DFT results

Q: What does PBEsol+U give for TiSiO4 in P2?
A: The computed minimum direct band gap is 3.899 eV.

Task: estimate the RPBE result for a sheet of PtSSe.
Answer: computed minimum direct band gap 1.560 eV